Formula	Space group	Case	Method	Remark	Arrhenius activation energy at 300 °C of the net-transport (not tracer) diffusivity of Ti (along b) [eV]	Log10 of the net-transport (not tracer) diffusivity of Ti in cm²/s at 100 °C (along b)	Log10 of the net-transport (not tracer) diffusivity of Ti in cm²/s at 300 °C (along b)	Log10 of the net-transport (not tracer) diffusivity of Ti in cm²/s at 400 °C (along b)	Prefactor of the net-transport (not tracer) diffusivity of Ti (along b) [cm²/s]	Activation volume of the net-transport (not tracer) diffusivity of Ti (along b) [atomic volumes]
TiSi2	Cmcm	0.2 at.% excess Si	r²SCAN + transition-state theory with r²SCAN vibrations	this method missed its lab check on diffusion in compounds; leaves out a mechanism that could be faster; a lower path may exist	4.67	-62.2	-40.2	-34.1	7	1.41